Calculated properties

At the r2SCAN ΔSCF level, a Hf atom (bonded to 6 O at 1.95 to 2.20 Å; bonded to the added O; 3.9 Å into the amorphous HfO2 from the electrode's outer plane) at interstitial O (4.3 Å into the amorphous HfO2 from the electrode's outer plane) in a stack of amorphous HfO2 between TiN(001) electrodes with 5.2 more O per nm² (remark: atoms' shifts narrowly missed their lab check; one small model of the interface; the stack has a lower, rebuilt form; includes a wider rearrangement of the stack; atoms move off their sites; the oxide's binding energies are probably too high) shows a Hf 4f XPS binding energy difference (solid vs. Fermi level minus gas-phase HfF<sub>4</sub> vs. vacuum level) of -9.05 eV.